According to MACE-MPA-0 (machine-learned potential), Ta2W3Ru4 in P-3m1 has a bulk modulus of 250 GPa.